Computed values

crystal, space group, functional, result, lab value
AlCl₃ (aluminum trichloride), #221, r²SCAN, a 4.644 Å; calculated density 2.210 g/cm³; avg. NN distance rNN 2.322 Å; mean interatomic distance between chlorine and its 2 nearest neighbouring atoms 2.322 Å, AlCl3 (hexagonal): density = 2.44 g/cm³ (298 K)
GaP (gallium(III) phosphide), -, GGA-PBEsol, a 5.435 Å; calculated density 4.165 g/cm³; avg. NN distance rNN 2.354 Å; separation of the closest pair of atoms 2.354 Å, "a = 5.45 Å (300 K), density = 4.1297 g/cm³ (single crystal, 300 K)"